WAlN₂ (P3m1, No. 156) / optB86b-vdW / N(E) within ~0.2 eV of E_F 0.249 states/eV per atom
Mg₃Sc₄Rh(110) surface (P4/mmm, No. 123), 4.6 Å film / DFT-PBEsol / N(E) within ~0.2 eV of E_F 1.093 states/eV per atom / highest spin moment of any atom 0.000 μ_B
SrRh₂As₂(100) surface (I4/mmm, No. 139), 6.0 Å film / DFT-PBEsol / N(E) within ~0.2 eV of E_F 0.691 states/eV per atom
Mg2CuNiGe2 (Ibam), (010) surface, 18.5 Å film / DFT-PBEsol / N(E) within ~0.2 eV of E_F 0.489 states/eV per atom
Hf2AlC MAX phase (P63/mmc), (11-20) surface, 4.9 Å film / DFT-PBEsol / N(E) within ~0.2 eV of E_F 0.802 states/eV per atom
MgLa2Zn (Fm-3m), (110) surface, 5.4 Å film / r2SCAN+D3(BJ)-ATM / N(E) within ~0.2 eV of E_F 1.401 states/eV per atom
Hf₄NbC₅(100) surface (I4/m, No. 87), 10.8 Å film / DFT-PBEsol / N(E) within ~0.2 eV of E_F 0.185 states/eV per atom
ZnGa₄Al₅ (P2/m, No. 10) / DFT (LDA) / N(E) within ~0.2 eV of E_F 0.405 states/eV per atom
MnFeGe(010) surface (Pmmn, No. 59), 3.8 Å film / hybrid DFT (HSE06) (remark: doubtful) / N(E) within ~0.2 eV of E_F 0.214 states/eV per atom / DOS spin polarization near E_F -0.43 %
W6Mo (I4/mmm) / hybrid DFT (HSE06) / N(E) within ~0.2 eV of E_F 0.331 states/eV per atom
PtPdSi₄ (R-3m, No. 166) / hybrid DFT (HSE06) / N(E) within ~0.2 eV of E_F 0.251 states/eV per atom
Ti₅Mo(110) surface (P-1, No. 2), 5.3 Å film / mTASK / N(E) within ~0.2 eV of E_F 1.002 states/eV per atom
Ta₈Pt (I4/mmm, No. 139) / hybrid DFT (HSE06) / N(E) within ~0.2 eV of E_F 0.552 states/eV per atom
Sc2W2C3 (C2/m), (001) surface, 5.2 Å film / DFT-PBEsol / N(E) within ~0.2 eV of E_F 0.629 states/eV per atom
AgCu7 (P4/mmm), (110) surface, 5.5 Å film / r2SCAN+D3(BJ) (remark: doubtful) / N(E) within ~0.2 eV of E_F 0.301 states/eV per atom
TiNb2Si6 (C222) / MGGAC / N(E) within ~0.2 eV of E_F 0.238 states/eV per atom
Mo2Pd3, (001) film, about 10 Å thick ({100} on the underlying cubic axes), with Pt for the outermost Pd / DFT (LDA) / N(E) within ~0.2 eV of E_F 1.036 states/eV per atom
MgZr(110) surface (P4/nmm, No. 129), 10.8 Å film / vdW-DF3-opt1 / N(E) within ~0.2 eV of E_F 1.144 states/eV per atom
NbAu₄(001) surface (I4/mmm, No. 139), 10.2 Å film / r2SCAN+SOC / N(E) within ~0.2 eV of E_F 0.455 states/eV per atom
TiAl₃, thin (111)-oriented layer, about 9 Å thick, with Ir for the outermost Al / v2-sregTM / N(E) within ~0.2 eV of E_F 0.720 states/eV per atom
TaIrCo(10-10) surface (P6₃/mmc, No. 194), 7.3 Å film / N12 / N(E) within ~0.2 eV of E_F 0.706 states/eV per atom
BaPtPdAl₂(110) surface (Cmme, No. 67), 6.7 Å film / hybrid DFT (HSE06) (remark: doubtful) / N(E) within ~0.2 eV of E_F 0.400 states/eV per atom
Sc₆RhAs₂ (P-62m, No. 189) / DFT-PBEsol / N(E) within ~0.2 eV of E_F 1.369 states/eV per atom / G_VRH 44.27 GPa / Hill Young's modulus E_H 114.3 GPa / elastic stiffness c11 144.3 GPa / elastic stiffness c12 75.22 GPa / elastic stiffness c13 64.39 GPa
La₃Zn₂(101) surface (I4/mmm, No. 139), 3.7 Å film / DFT-PBEsol / N(E) within ~0.2 eV of E_F 1.605 states/eV per atom